{"formula": "tetragonal SrCuAuSi2", "sg": "I-4m2, No. 119", "xc": "r²SCAN", "wavelength (dip in reflectance) [nm]": 480, "reflectance (dip in reflectance) [%]": 37}